Computed values

Q: What does r²SCAN give for the (21-32) surface of Hf3Zr (P63/mmc)?
A: The specific surface energy is 2.10 J m-2.

Q: What does r²SCAN give for the (112) surface of NbNi5Cu2 (I4/mmm) (no spin)?
A: The specific surface energy is 2.39 J m-2.

Q: What does r²SCAN+rVV10 give for a (0 2 3)-oriented surface of triclinic Pd<sub>13</sub>Ge<sub>2</sub> (P-1)?
A: The specific surface energy is 1.72 J m-2.

Task: estimate the r²SCAN result for the (21-31) surface of In6WO12 (R-3) (remark: perhaps lowered by a distortion).
Answer: specific surface energy 1.01 J m-2

Task: estimate the r²SCAN result for a (1 1 1)-oriented surface of orthorhombic dicobalt trioxide (Pbcn) (without spin polarization).
Answer: specific surface energy 2.44 J m-2

Task: estimate the r²SCAN result for a (0001)-oriented surface of C40 tungsten silicide.
Answer: specific surface energy 2.03 J m-2

Task: estimate the r²SCAN result for a (0 0 1)-oriented surface of orthorhombic SnCrAgSe<sub>2</sub>S<sub>2</sub> (Imm2) (remark: may be polar).
Answer: specific surface energy 0.48 J m-2

Q: What does r²SCAN give for a (20-21)-oriented surface of hexagonal Co<sub>2</sub>Si<sub>3</sub> (P6<sub>3</sub>/mmc) (without spin polarization)?
A: The specific surface energy is 1.89 J m-2.

Task: estimate the r²SCAN result for a (0 1 0)-oriented surface of orthorhombic Co<sub>4</sub>Mg<sub>9</sub>La<sub>11</sub> (Cmmm).
Answer: specific surface energy 0.78 J m-2

Q: What does r²SCAN+rVV10 give for a (0 1 1)-oriented surface of orthorhombic GaCdAgTe<sub>3</sub> (C222<sub>1</sub>)?
A: The specific surface energy is 0.39 J m-2.

Task: estimate the PBEsol result for Tm2CoIn8 (113) (No. 123) (no spin).
Answer: specific surface energy 0.89 J m-2

Q: What does r²SCAN give for a (21-31)-oriented surface of hexagonal CrCa<sub>3</sub>S<sub>5</sub> (P6<sub>3</sub>/mcm) (remark: perhaps lowered by a distortion)?
A: The specific surface energy is 0.62 J m-2.